Crystal	Case	Theory	Remark	Result
Ru(0001) with a terrace Br density of 1.0 per nm²	etch step *RuBr + *Br → RuBr2(g) (the Ru is an adatom, and takes Br from the terrace), periodic surface cell, 1.01 nm² in area	RPBE//r2SCAN+rVV10	not checked against measurements; the open-shell product is less sure	E_des(product) 3.78 eV
Si(111):F (1 F per top Si)	etch step (*Si)SiF3 + HCl(g) → *SiH + SiClF3(g) (HCl breaking the last Si-Si back bond; once the site has reacted with 2 F2), simulation box with 1.15 nm² in-plane area	HSE06-D3(BJ)//r2SCAN+rVV10	not checked against measurements; a better way to the gas may need less; an adsorbed atom starts beneath the surface; may include the relief of strain in an etched pit; other bonds change too; the product probably lies well above its usual form	E_des of the gaseous product 0.39 eV
α-cristobalite SiO2(101) terminated by 4.9 non-geminal single silanol groups per nm²	reaction O-H* + Hf(NEt2)4 → O-Hf(NEt2)3* + HNEt2 (first ligand exchange), slab model with a 1.63 nm² lateral cell	r2SCAN+rVV10	not checked against measurements; includes a rearrangement after desorption; other bonds change too	energy required to desorb the gaseous product -0.46 eV
a-HfO2 with 6.7 OH/nm²	reaction O-H* + O-Hf(C5H5)(NMe2)2* → (O)2Hf(C5H5)(NMe2)* + HNMe2 (later ligand exchange; following O-H* + HfCp(NMe2)3 → O-Hf(C5H5)(NMe2)2* + HNMe2; the grafted Hf is bonded to one O and one OH of the surface), slab model with a 1.19 nm² lateral cell	r2SCAN+rVV10	not checked against measurements; includes a rearrangement after desorption; one patch of a glass that a learned potential made	energy required to desorb the gaseous product -0.27 eV
amorphous Si3N4 surface bearing 4.3 fluorine atoms and 4.3 NH groups per square nanometer	etch step (*N)2SiF2 + HF(g) + HF(g) → (*N)SiF3 + *NH + HF(g) (HF breaking the Si-N back bond, with a second HF as the proton's relay; once the site has reacted with 1 HF), Si site, starting coordination 2 F (1.58, 1.58 Å) + 2 N (1.72, 1.74 Å), rupture of the 1.72 Å bond, lateral cell area 1.16 nm²	HSE06-D3(BJ)//r2SCAN+rVV10	not checked against measurements; a better way to the gas may need less; its edge-sharing tetrahedra may be unusually reactive; one patch of a glass that a learned potential made; one site of one small amorphous model; the surface is metastable, as it has a lower form	E_des of the gaseous product 0.72 eV